Simulation summary

We ran r2SCAN+rVV10 on one Ir atom on suspended single-layer 1H-MoS2 with a vacancy cluster of one Mo plus three nearest-neighbour S atoms, cut from the top face (at its adsorption site for approach from above) and found that its Ir Bader charge is -0.13 e, its Hirshfeld spin moment of Ir is 0.09 Bohr magnetons, its net spin magnetization is 1 Bohr magnetons, its nearest-neighbor Ir–S distance is 2.27 angstrom and its nearest-neighbor Ir–Mo distance is 2.83 angstrom.
We ran HSE06 on r2SCAN geometries on an In atom (neighbours O at 2.07, 2.10, 2.12 and 2.17 Å; nearest metal Ga at 2.99 Å; 2.06 Å from the defect) with the most spin in its sphere at an O vacancy (charge +1; the missing O was bonded to 3 In and 1 Ga; nearest metals In at 2.1 Å, In at 2.2 Å, In at 2.5 Å, Ga at 3.2 Å and Ga at 3.2 Å) in amorphous In-Ga-O with In:Ga = 1:1 (remark: a learned potential made the glass; this form is never the stable one in HSE06) and found that its s-projected atomic spin population (PAW sphere) is 0.079 electrons, its on-site p spin magnetisation within the PAW radius is 0.058 electrons and its d spin density integrated over the atom's PAW sphere is 0.008 electrons.
When the reaction Ir(cyclo[C(CH2)CHCHCHCH])(chd)* → Ir(chd)* + cyclo[C(CH2)CHCHCHCH]* on Ir(111) (chd: 1,3-cyclohexadiene) is calculated with r2SCAN+rVV10//rev-vdW-DF2 (remark: the same calculation in rev-vdW-DF2 missed its lab check), the energy barrier for the surface reaction from the adsorbed initial state is 0.35 eV.
When the gas-phase dissociative electron attachment e⁻ + Ti(CF3)Cl3 → TiCl3 + CF3⁻ is calculated with ωB97M-V//ωB97X-D3(BJ) (remark: not checked against measurements), the thermodynamic energy threshold E_thr at 0 K is 0.05 eV.
When one CH4 molecule in amorphous SiN:H network in which H makes up 20% of the atoms (Si44N62H26 cell) (permeation bottleneck of one glass cell, within a ring comprising 9 silicon and 9 nitrogen atoms, nearest atom of the undisturbed matrix 1.72 Å from the centre, shortest contact 1.74 Å, H to H) is calculated with r2SCAN on r2SCAN+rVV10 geometries (remark: not checked against measurements; the glass is a bond-switching model), the bottleneck energy of the easiest permeation path through the glass, relative to the permeant in vacuum is 2.01 eV and the activation energy for diffusion, from the most stable site to the top of the easiest path through the glass is 2.13 eV.
We ran rev-vdW-DF2 on Mo(OH)N on Mo/N-terminated β-Mo2N(001) (remark: this method missed its lab check) and found that its formation energy w.r.t. Mo(s) + NH3(g) + H2O(g) + H2(g) is -0.60 eV.
When an O atom (bonded to 1 In and 3 Ga; to 1 In and 2 Ga without the defect; 2.52 Å from the defect) at an O vacancy holding two H (charge 0; as two H on metals; the missing O was bonded to 1 Ga and 3 Zn; nearest metals Zn at 1.7 Å, Zn at 1.9 Å, Zn at 1.9 Å, Ga at 2.4 Å and In at 3.5 Å) in a-InGaZnO (In:Ga:Zn = 1:2:1) is calculated with HSE06 on r2SCAN geometries (remark: such values missed their lab check; a learned potential made the glass; includes a lasting rearrangement of the glass), the ¹⁷O quadrupole coupling C_Q (eQV_zz/h) is 3.60 MHz.
We ran r2SCAN with half a core hole on an O atom (neighbours Zn at 1.91 Å (which has 4 O), Zn at 2.04 Å (5 O), In at 2.12 Å (6 O)) in a-InGaZnO (In:Ga:Zn = 4:2:3) (defect-free, quenched sample 4, rearranged to a lower-energy structure, broadened by 1 eV, energy axis aligned to the experimental ZnO peak) (remark: such values missed their lab check; a learned potential made the glass) and found that its O K-edge absorption threshold (taken at a cross-section of 0.25 Mb) is 531.20 eV, its spectral centroid Ec of the oxygen K-edge absorption in the range 528 to 548 eV is 538.60 eV, its O K-edge XAS peak position (1st of 4 peaks) is 534.7 eV, its O K-edge NEXAFS peak energy (2nd peak out of 4) is 537.1 eV, its O K-edge absorption peak energy (3rd of 4 peaks) is 540.0 eV and its O K-edge XAS peak position (4th of 4 peaks) is 546.4 eV.
When F⁺ fragment ion production via e⁻ + BF2(OH2) → BF(OH2) + F⁺ + 2e⁻ in the gas phase is calculated with B2GP-PLYP-D3(BJ)//ωB97X-D3(BJ) (remark: not checked against measurements; a ligand is only loosely held, with no true bond), the thermodynamic energy threshold E_thr at 0 K is 22.43 eV.
We ran DD-RSH-CAM on a copper interstitial (Cu_i) in N2OSi2 (Cmc2_1) (remark: a lower state may be missing; the carriers may be the host's own; less sure for a partly filled d or f shell; a charge may not be stable; the host's gap may be too wide; this method missed its lab check) and found that its (+2/+3) triple donor level above the valence band is 0.49 eV, its (+2/+3) triple donor level below the conduction band is 7.62 eV, its (+1/+2) double donor level above the valence band is 1.58 eV and its (+1/+2) double donor level below the conduction band is 6.53 eV.
When Ir on W's site in amorphous W2N (mean over sites) is calculated with PBEsol on r2SCAN geometries (remark: not checked against measurements; a learned potential made the glass; some hops end in hardly any well; sites were chosen for an easy hop of the host's atom), the migration barrier into a neighboring W vacancy is 1.60 eV.
We ran RPBE on r2SCAN+rVV10 geometries on one K atom on suspended single-layer 1H-WSe2 with a vacancy cluster of one W plus three nearest-neighbour Se atoms, cut from the top face (remark: the same calculation in r2SCAN+rVV10 missed its lab check) and found that its depth of the deepest binding site below the free-atom energy (positive if bound) is 2.01 eV, its penetration transition-state energy vs. free atom is 0.47 eV, its most favourable site energy, adatom on the perfect sheet taken as zero is -1.55 eV and its ΔETS for passing through the sheet (ref. adatom on pristine sheet) is 0.93 eV.
We ran r2SCAN+rVV10 on a surface Si atom (bonded to 3 O, and to O of the adsorbate; 1.5 Å below the adsorbate-free surface's top heavy atom) beside reacted O3 (split into CH3O (with CH3 from the slab, with no bond to the surface) and O2 (on C and Si)) on CH3-functionalized a-SiO2 with 4.1 Si-CH3 sites per nm² (coverage 0.69 × 10¹⁴ cm⁻²) (remark: one small patch, and a learned potential made the glass; other products may be lower) and found that its minimum bond distance r_min(Si–O) is 1.61 angstrom, its longest Si–O bond length is 1.66 angstrom and its bond length between surface Si and adsorbate O is 1.66 angstrom.
When an Al atom (bonded to 3 O at 1.77 to 1.89 Å and 1 N at 1.83 Å; 0.4 Å into the amorphous Al2O3 from the interface) in a stack of amorphous Al2O3 on amorphous Si3N4 is calculated with DFT-HSE06 (remark: one small model of the interface), the IAO partial charge on Al in the ground state is 1.25 e.
When wurtzite-structure AlN ((0001) film, 0% biaxial strain, homogeneous polarization switching via the h-BN-like structure) is calculated with r2SCAN+rVV10 (remark: this method missed its lab check; real films switch at far lower fields), the intrinsic switching field from the maximum slope of the energy path, forward is 40.3 MV/cm and the backward-switching intrinsic Ec, from the steepest gradient of the energy–polarization path is 40.0 MV/cm.
When the electron-attachment-induced fragmentation of vapor-phase ZrHF into ZrF⁻ and neutral H is calculated with CCSD(T)//ωB97X-D3(BJ) (remark: not checked against measurements), the thermodynamic energy threshold E_thr at 0 K is 2.01 eV.